Calculated properties

LiPuRuRh (space group F-43m) was studied in r2SCAN meta-GGA, where its formation energy from the elements equals -0.28 eV per atom.

CsCl<sub>4</sub>F (space group C2/m) was studied in r2SCAN+rVV10, where its electric field gradient V<sub>zz</sub> at Cs equals -13.3 ×10²¹ V/m², its η<sub>Q</sub>(Cs) equals 0.33, its magnitude of the Cs quadrupole coupling constant equals 1.10 MHz, its position of the highest-frequency peak in the cesium NQR spectrum equals 0.234 MHz, its electric field gradient V<sub>zz</sub> at F equals 16.1 ×10²¹ V/m² and its η<sub>Q</sub>(F) equals 0.03.

Within r2SCAN meta-GGA, Cu<sub>6</sub>MnCm<sub>4</sub>S<sub>10</sub> (space group P-1) is found to have a formation energy from the elements of -1.30 eV per atom.

Within r2SCAN meta-GGA, Ca<sub>2</sub>MnN<sub>3</sub> (space group C2/c) is found to have a ΔE<sub>hull</sub> of 0.0 meV per atom, a crystal binding energy relative to isolated atoms of 4.61 eV per atom and a mass per unit volume of 3.65 g/cm³.

Within r2SCAN meta-GGA, Sc<sub>3</sub>Zn<sub>9</sub>Al<sub>2</sub> (space group Immm) is found to have a Re(ε) at 633 nm of -3.2 and an imaginary relative permittivity (2nk) at 633 nm of 20.

Within r2SCAN+rVV10, C9H13N3OSSn (space group P21) is found to have an effective electron mass at 16° to the ab-plane normal of 6.8 m_e, an effective mass of electrons along the crystallographic b axis of 15 m_e and an effective mass of electrons at an angle of 16° to the crystallographic a axis of 22 m_e.

Within r2SCAN+U+rVV10 shifted to the HSE06 gap, Co(H<sub>2</sub>PO<sub>2</sub>)Cl·H<sub>2</sub>O (space group Pbca) is found to have an a-axis refractive index at 589 nm of 1.74, a refractive index n<sub>b</sub> at 589 nm of 1.68 and a refractive index at 589 nm for light polarized along c of 1.70.

VIrSi (space group P-6m2) was studied in r2SCAN meta-GGA, where its average partial charge on vanadium by Bader partitioning equals 1.19 e, its average partial charge on iridium by Bader partitioning equals -1.71 e and its average partial charge on silicon by Bader partitioning equals 0.52 e.